{"compound": "stishovite (SiO2)", "space_group": "P42/mnm", "system": "(001) surface, 5.4 Å film", "method": "GGA-PBEsol", "remark": "doubtful: it includes the strain energy of another functional's geometry", "surface energy γ [J/m^2]": 1.88, "expt.": "SiO2 (phase not stated): mean surface energy = 0.307 J/m² (silica)"}
{"compound": "TiHf3O8", "space_group": "P-43m", "system": "neutral missing oxygen atom (4-fold site), 24-atom cell", "method": "GGA-PBEsol", "maximum atomic displacement in the host lattice [Å]": 0.138}
{"compound": "Mn", "space_group": "Fm-3m", "method": "GGA-PBE", "DOS near EF (about ±0.4 eV) [states/eV per atom]": 1.444}
{"compound": "NiPdSi2", "space_group": "Pmn2_1", "method": "AM05", "remark": "doubtful", "DOS near EF (about ±0.2 eV) [states/eV per atom]": 0.238}
{"compound": "ZrTe2", "space_group": "P-3m1", "system": "neutral zirconium self-interstitial, under -0.75% of biaxial strain in the (0001) plane, 27-atom cell", "method": "PBE+D3(BJ)", "DOS near EF (about ±0.4 eV) [states/eV per atom]": 0.416}
{"compound": "LaRu2As2", "space_group": "I4/mmm", "system": "(100) surface, 8.4 Å film", "method": "GGA-PBEsol", "surface energy γ [J/m^2]": 1.55}
{"compound": "Mo4Se7Te", "space_group": "Pm", "method": "DFT-LDA", "computed largest gap near EF [eV]": 0.609, "computed energy separation between the highest filled and lowest empty states [eV]": 0.609}
{"compound": "BiSb5Te9", "space_group": "Cm", "system": "isolated sheet, 2 layers", "method": "rev-vdW-DF2", "computed Eg (direct) [eV]": 0.440}